DFT results

crystal, space group, theory, calculated band-gap energy [eV], observed
RuGa2, Fddd, HSE03, 0.4, optical gap 0.85 eV (298 K)
Hf4CuZn, P4/mcc, HSE06 hybrid DFT, 0.0, -